{"compound": "LiAgTa2O6", "space_group": "R3", "method": "hybrid DFT (HSE06)", "E_form [eV/atom]": -2.45}
{"compound": "RbCdSb", "space_group": "P6_3/mmc", "method": "hybrid DFT (HSE06)", "E_form [eV/atom]": -0.46}